Computed values

r2SCAN meta-GGA predicts that CoLaZn6 (P4/mmm, tetragonal) (remark: not the ground state; doubtful) has a net magnetization of 0.22 μ_B/atom.
SCAN0 predicts that Cs2CoSeSF (Cm) (+2% uniaxial strain along [11-20]) has a calculated lowest direct band-gap energy E_dir of 2.887 eV.
M11 predicts that Ag2CdSnTe4 (I-42m, tetragonal) (+1% axial strain in the [001] direction) has an energy at which optical absorption first reaches 10 per micrometre of 4.591 eV, a 589 nm reflectivity of 16.44 %, a n(589 nm) of 2.364, an optical constant k at λ = 589 nm of 0.000, a n(193 nm) of 2.544 and an optical constant k at λ = 193 nm of 0.865.
MACE-MPA-0 (machine-learned potential) predicts that ordered Tl2Se0.5S0.5 (R-3m, rhombohedral) has a C44 of 6.13 GPa, a Poisson's ratio (Voigt–Reuss–Hill average) of 0.302, a longitudinal wave velocity of the polycrystalline aggregate of 1.722 km s⁻¹, a polycrystalline shear wave velocity of 0.917 km s⁻¹ and a θ_D^el of 93.48 K.
PBEsol+SOC gives AlEu2Zn7 (P-4m2, tetragonal) (remark: doubtful) a N(E) within ~0.2 eV of E_F of 1.137 states/eV per atom.
r2SCAN meta-GGA gives Ge3PbSi4Y6 (P1, triclinic) a unit-cell edge length a of 5.808 Å, a b-axis lattice constant of 7.463 Å, a unit-cell edge length c of 8.263 Å, a crystal density of 5.730 g/cm^3, a mean nearest-neighbor separation of 2.654 Å and a smallest first-neighbour distance of silicon of 2.378 Å.
MACE-MPA-0 (machine-learned potential) gives Fe3MnNi5Pd (Pmm2, orthorhombic) a bulk modulus of 166 GPa.
HSEsol predicts that WRu6Ti5 (Cmmm) (on the lattice of WRu6Al5) has a N(E) within ~0.4 eV of E_F of 0.312 states/eV per atom.
r2SCAN meta-GGA gives Al2LaO6Sc (P-3m1, trigonal) a unit-cell edge length a of 3.449 Å, a unit-cell edge length c of 11.50 Å, a crystal density of 4.680 g/cm^3, a mean nearest-neighbor separation of 1.931 Å, a smallest first-neighbour distance of scandium of 2.184 Å and a maximum distance from Sc to its first-shell neighbors of 2.184 Å.
PET-MAD-S 1.6 (machine-learned potential) gives ordered Hg0.4Cd0.6S0.2Se0.8 (R3m, rhombohedral) a C44 of 12.45 GPa, a Poisson's ratio (Voigt–Reuss–Hill average) of 0.364, a longitudinal wave velocity of the polycrystalline aggregate of 3.284 km s⁻¹, a polycrystalline shear wave velocity of 1.519 km s⁻¹ and a θ_D^el of 166.8 K.
HISS predicts that L12 Pd3Ti has a calculated band gap of 0.00 eV.
r2SCAN+rVV10 gives At6C6 (P2_1/c, monoclinic) a calculated band gap of 0.61 eV.